First-principles data

the aqueous cleavage of the Si-O bond of Si(CH(CH3)2)(OH)2-OSiH3 (a cluster model of a low-k film or a silane's monolayer) by HF with H3O⁺ (microsolvated by 3 additional H2O, c(preassociated etchant) = 1 mol/L, associative path) was studied in ωB97M-V/SMD//B3LYP-D4 (remark: this method missed its lab check), where its electronic complexation energy (reactant complex minus separated reactants) equals -42.8 kJ mol⁻¹, its ΔE_el(separated reactants → TS1, Si–F formation + 2 H transfers) equals -0.8 kJ mol⁻¹, its first-intermediate (adduct) electronic energy relative to the free reactants equals -53.7 kJ mol⁻¹, its E_el(TS2, H transfer) − E_el(separated reactants) equals -15.7 kJ mol⁻¹, its E_el(INT2, adduct) − E_el(separated reactants) equals -26.4 kJ mol⁻¹ and its third-step (H transfer) transition-state electronic energy relative to the reactants at infinite separation equals -24.7 kJ mol⁻¹. the aqueous cleavage of the Sn-O bond of Sn(OH)3-OZn(OH)(H2O)2 (a cluster model of an oxide of In, Ga, Zn or Sn, such as IGZO or ITO) by water (3 further explicit waters, in pure water, hydrolysis) was studied in ωB97M-V/SMD//B3LYP-D4 (remark: this method missed its lab check; includes the metal's uptake of water; the metal may hold too few waters; forms with a further bridge, which can be much lower, were left out), where its electronic complexation energy (reactant complex minus separated reactants) equals -160.6 kJ mol⁻¹, its electronic activation energy ΔE‡ for breaking the Sn–O bond, referenced to infinitely separated reactants equals -108.0 kJ mol⁻¹ and its electronic energy of the product complex relative to the isolated reactants equals -122.1 kJ mol⁻¹. Within ωB97M-V/SMD//B3LYP-D4, the aqueous cleavage of the Si-H bond of SiHF2-H by HF2⁻ (3 further explicit waters, etchant at 1 mol/L, associative path) (remark: this method missed its lab check) is found to have an electronic complexation energy (reactant complex minus separated reactants) of -18.3 kJ mol⁻¹, a first-intermediate (adduct) electronic energy relative to the free reactants of -69.1 kJ mol⁻¹, an electronic energy of the second transition state relative to the separated reactants (Si-F forms and H transfer) of -42.3 kJ/mol, an E_el(INT2, adduct) − E_el(separated reactants) of -50.3 kJ mol⁻¹, an electronic energy of the third transition state relative to the separated reactants (Si-H breaks and H transfer) of -33.5 kJ/mol and an electronic energy of the product complex relative to the isolated reactants of -154.9 kJ mol⁻¹. the wet-etch step in which aqueous OH⁻ breaks the Si-O bond of the SiO₂ cluster model Si(OH)₃-OSiF₃ (microsolvated by 3 extra waters, 1 mol/L etchant, associative route) was studied in ωB97M-V/SMD//B3LYP-D4 (remark: this method missed its lab check), where its electronic complexation energy (reactant complex minus separated reactants) equals -105.7 kJ mol⁻¹, its ΔE_el(separated reactants → TS1, Si–O formation + 2 H transfers) equals -54.7 kJ mol⁻¹, its electronic energy of the adduct intermediate relative to the separated reactants equals -109.3 kJ mol⁻¹, its ΔE_elec of the Si–O bond-breaking transition state TS2 vs. separated reactants equals -96.0 kJ mol⁻¹ and its electronic energy of the product complex relative to the isolated reactants equals -126.2 kJ mol⁻¹.